DFT results

With PBEsol+DMFT, we obtain for orthorhombic Mo1 Te4 W1 (#31) a largest persistent d-electron local moment in the paramagnet of 0.033 μ_B, a highest instantaneous on-site magnetic moment of the d electrons of 1.737 μ_B and a QP mass enhancement of 1.028.
With PBEsol+DMFT, we obtain for tetragonal Cs1 Fe2 Sb2 (#139) (remark: doubtful: the cells may differ in a second way, such as a distortion that only some of them made, so their differences needn't come from the stated change) a largest persistent d-electron local moment in the paramagnet of 1.792 μ_B and a highest instantaneous on-site magnetic moment of the d electrons of 2.322 μ_B.
Calculations on a neutral V<sub>Ga</sub> center (site 3 of 3) in tetragonal Co4 Ga5 Rh1 (#123) (40-atom cell) with PBEsol+DMFT yield a largest persistent d-electron local moment in the paramagnet of 0.223 μ_B and a highest instantaneous on-site magnetic moment of the d electrons of 1.400 μ_B.
With PBEsol+DMFT, we obtain for a Rh<sub>Si</sub> center in beta-Si<sub>3</sub>N<sub>4</sub> (1 in 18) a largest persistent d-electron local moment in the paramagnet of 0.598 μ_B and a highest instantaneous on-site magnetic moment of the d electrons of 1.358 μ_B.
Calculations on a (100)-oriented tetragonal Co2 Fe1 Rh1 surface (#119) (5.4 Å film) with PBEsol+DMFT yield a largest persistent d-electron local moment in the paramagnet of 2.720 μ_B and a highest instantaneous on-site magnetic moment of the d electrons of 2.892 μ_B.
Calculations on a neutral Cu<sub>i</sub> center in orthorhombic Cu1 K2 N6 O12 Pb1 (#69) (44-atom cell) with PBEsol+DMFT yield a largest persistent d-electron local moment in the paramagnet of 0.006 μ_B and a highest instantaneous on-site magnetic moment of the d electrons of 0.287 μ_B.
With PBEsol+DMFT, we obtain for the (110) surface of MgMnAu2 (Fm-3m) (6.8 Å film) a largest persistent d-electron local moment in the paramagnet of 3.892 μ_B and a highest instantaneous on-site magnetic moment of the d electrons of 3.952 μ_B.
Calculations on a Pb<sub>V</sub> center in cubic Pd3 V1 (#221) (12.5% Pb) with PBEsol+DMFT (remark: not the ground state) yield a largest persistent d-electron local moment in the paramagnet of 2.019 μ_B and a highest instantaneous on-site magnetic moment of the d electrons of 2.579 μ_B.
Calculations on MnCo2Sn (Fm-3m) with PBEsol+DMFT yield a largest persistent d-electron local moment in the paramagnet of 3.562 μ_B and a highest instantaneous on-site magnetic moment of the d electrons of 3.709 μ_B.
Calculations on MnPt2Al4 (R-3m) with PBEsol+DMFT yield a largest persistent d-electron local moment in the paramagnet of 2.227 μ_B and a highest instantaneous on-site magnetic moment of the d electrons of 2.721 μ_B.
With PBEsol+DMFT, we obtain for trigonal Co2 Cu1 Ti3 (#164) a largest persistent d-electron local moment in the paramagnet of 0.419 μ_B, a highest instantaneous on-site magnetic moment of the d electrons of 1.647 μ_B and a QP mass enhancement of 1.499.
Calculations on a neutral Ti<sub>Ir</sub> center (14-fold site) in tetragonal Al2 Fe1 Ir2 Pd1 Ti2 (#115) (32-atom cell) with PBEsol+DMFT yield a largest persistent d-electron local moment in the paramagnet of 1.326 μ_B and a highest instantaneous on-site magnetic moment of the d electrons of 2.003 μ_B.
With PBEsol+DMFT, we obtain for a Mn<sub>Ni</sub> center (next to 4 In and 8 Ni) in tetragonal In1 Ni6 Sb1 (#123) (1 in 24) a largest persistent d-electron local moment in the paramagnet of 3.521 μ_B and a highest instantaneous on-site magnetic moment of the d electrons of 3.673 μ_B.
Calculations on the (0001) surface of NbMo6 (R-3m) (12.7 Å film) with PBEsol+DMFT yield a largest persistent d-electron local moment in the paramagnet of 0.205 μ_B, a highest instantaneous on-site magnetic moment of the d electrons of 1.833 μ_B and a QP mass enhancement of 1.129.
Calculations on a Pb<sub>Mg</sub> center in cubic Fe2 Mg1 (#227) (1 in 8) with PBEsol+DMFT yield a largest persistent d-electron local moment in the paramagnet of 1.422 μ_B and a highest instantaneous on-site magnetic moment of the d electrons of 2.153 μ_B.
Calculations on a (10-10)-oriented hexagonal Al3 Cr1 Ge2 La3 surface (#189) (6.2 Å film) with PBEsol+DMFT yield a largest persistent d-electron local moment in the paramagnet of 3.898 μ_B and a highest instantaneous on-site magnetic moment of the d electrons of 4.058 μ_B.
Calculations on a (11-20)-oriented hexagonal B4 Cr1 Ta1 surface (#191) (7.6 Å film) with PBEsol+DMFT yield a largest persistent d-electron local moment in the paramagnet of 0.689 μ_B, a highest instantaneous on-site magnetic moment of the d electrons of 2.012 μ_B and a QP mass enhancement of 1.385.
Calculations on orthorhombic PdGe with PBEsol+DMFT yield a largest persistent d-electron local moment in the paramagnet of 0.018 μ_B, a highest instantaneous on-site magnetic moment of the d electrons of 0.779 μ_B and a QP mass enhancement of 1.015.
Calculations on a (11-20)-oriented rhombohedral Ba1 Rh1 Zn2 surface (#160) (4.4 Å film) with PBEsol+DMFT yield a largest persistent d-electron local moment in the paramagnet of 0.024 μ_B, a highest instantaneous on-site magnetic moment of the d electrons of 0.874 μ_B and a QP mass enhancement of 1.019.
Calculations on orthorhombic LaTiO<sub>3</sub> with PBEsol+DMFT yield a largest persistent d-electron local moment in the paramagnet of 0.439 μ_B and a highest instantaneous on-site magnetic moment of the d electrons of 1.349 μ_B.
With PBEsol+DMFT, we obtain for the (10-10) surface of FeNiGe (P63/mmc) (10.4 Å film) (remark: not the ground state) a largest persistent d-electron local moment in the paramagnet of 2.230 μ_B and a highest instantaneous on-site magnetic moment of the d electrons of 2.565 μ_B.
Calculations on a neutral Sc-on-Mg antisite in MgSc2Mn (P4/mmm) (32-atom cell) with PBEsol+DMFT yield a largest persistent d-electron local moment in the paramagnet of 1.273 μ_B and a highest instantaneous on-site magnetic moment of the d electrons of 2.266 μ_B.
Calculations on VGe3O8 (Immm) with PBEsol+DMFT yield a largest persistent d-electron local moment in the paramagnet of 1.009 μ_B and a highest instantaneous on-site magnetic moment of the d electrons of 1.542 μ_B.
With PBEsol+DMFT, we obtain for a neutral Ga<sub>i</sub> center in hexagonal Co3 Ga2 Y1 (#191) (36-atom cell) a largest persistent d-electron local moment in the paramagnet of 0.423 μ_B and a highest instantaneous on-site magnetic moment of the d electrons of 1.478 μ_B.
Calculations on Na substituting for Ti in TiCr2 (Fd-3m) (1 in 8) with PBEsol+DMFT yield a largest persistent d-electron local moment in the paramagnet of 0.215 μ_B and a highest instantaneous on-site magnetic moment of the d electrons of 2.027 μ_B.
Calculations on a Cl<sub>Se</sub> center in hexagonal Mo3 S6 Se2 Ta1 (#187) (1 in 8) with PBEsol+DMFT yield a largest persistent d-electron local moment in the paramagnet of 0.054 μ_B and a highest instantaneous on-site magnetic moment of the d electrons of 1.739 μ_B.
With PBEsol+DMFT, we obtain for a (001)-oriented tetragonal Ni4 P2 Zr1 surface (#136) (3.5 Å film) a largest persistent d-electron local moment in the paramagnet of 0.123 μ_B, a highest instantaneous on-site magnetic moment of the d electrons of 0.996 μ_B and a QP mass enhancement of 1.483.
With PBEsol+DMFT, we obtain for monoclinic Mn1 O8 Rh2 Te1 (#10) a largest persistent d-electron local moment in the paramagnet of 2.986 μ_B and a highest instantaneous on-site magnetic moment of the d electrons of 3.152 μ_B.
With PBEsol+DMFT, we obtain for orthorhombic Mo1 Rh8 Ta1 (#65) a largest persistent d-electron local moment in the paramagnet of 0.143 μ_B, a highest instantaneous on-site magnetic moment of the d electrons of 1.759 μ_B and a QP mass enhancement of 1.204.
With PBEsol+DMFT, we obtain for a Ru<sub>Cr</sub> center in L12-ordered CrPt<sub>3</sub> (1 in 8) a largest persistent d-electron local moment in the paramagnet of 3.664 μ_B and a highest instantaneous on-site magnetic moment of the d electrons of 3.873 μ_B.
Calculations on cubic La1 Rh1 Si1 (#198) with PBEsol+DMFT yield a largest persistent d-electron local moment in the paramagnet of 0.034 μ_B, a highest instantaneous on-site magnetic moment of the d electrons of 1.145 μ_B and a QP mass enhancement of 1.028.
With PBEsol+DMFT, we obtain for a (100)-oriented monoclinic Cr1 P2 surface (#12) (3.5 Å film) a largest persistent d-electron local moment in the paramagnet of 0.820 μ_B, a highest instantaneous on-site magnetic moment of the d electrons of 2.105 μ_B and a QP mass enhancement of 2.027.